DFT results

* amorphous phase of InGaZnO$_{4}$ (270 K/ps quench), O atom (neighbours Ga at 1.83 Å (which has 4 O), In at 2.10 Å (4 O), In at 2.19 Å (4 O); 2.53 Å from the defect) at interstitial H (charge -1; as H on metal; nearest metals Ga at 1.7 Å, In at 2.0 Å, In at 2.7 Å, Ga at 3.1 Å and Ga at 3.1 Å): r²SCAN (remark: such values missed their lab check; a learned potential made the glass; usually not the lowest form at this charge) quadrupole coupling C_Q of ¹⁷O 5.16 MHz, field-gradient asymmetry η 0.19
* amorphous InGaZnO_x (In/Ga/Zn molar ratio 1/1/2), O atom (bonded to 2 In, 1 Ga and 1 Zn at 1.81 to 2.35 Å), defect-free, quenched sample 4: LAK on r2SCAN geometries (remark: such values missed their lab check; a learned potential made the glass) quadrupole coupling C_Q of ¹⁷O -3.44 MHz
* amorphous InGaZnO_x (In/Ga/Zn molar ratio 5/1/3), O atom (bonded to 4 In; 3.61 Å from the defect) at interstitial H (charge -1; as a hydroxyl; nearest metals Zn at 2.7 Å, In at 2.8 Å, In at 2.8 Å, In at 2.8 Å and Zn at 2.9 Å): r²SCAN (remark: such values missed their lab check; a learned potential made the glass; it may ionize in a larger cell; metals trap two of the electrons, and in HSE06 such forms are almost never as stable as charge +1; includes a lasting rearrangement of the glass) quadrupole coupling C_Q of ¹⁷O 1.90 MHz, field-gradient asymmetry η 0.53
* amorphous indium-gallium oxide (3:1 In:Ga), O atom (bonded to 3 In; 2.98 Å from the defect) at an O vacancy holding one H (charge -1; as H on metal; the missing O was bonded to 3 In and 1 Ga; nearest metals In at 2.0 Å, Ga at 2.1 Å, In at 2.5 Å, In at 3.3 Å and In at 3.6 Å): HSE06 on r2SCAN geometries (remark: such values missed their lab check; a learned potential made the glass; it may ionize in a larger cell; metals trap two of the electrons, and in HSE06 such forms are almost never as stable as charge +1; includes a lasting rearrangement of the glass) quadrupole coupling C_Q of ¹⁷O 5.85 MHz
* amorphous In-Ga-Zn oxide (In:Ga:Zn = 4:2:3), O atom (bonded to 2 In and 2 Zn; 2.70 Å from the defect) at interstitial H (charge -1; as H on metal; nearest metals Zn at 1.8 Å, In at 1.9 Å, Zn at 3.0 Å, Zn at 3.1 Å and In at 3.2 Å): LAK on r2SCAN geometries (remark: such values missed their lab check; a learned potential made the glass; usually not the lowest form at this charge) quadrupole coupling C_Q of ¹⁷O -1.22 MHz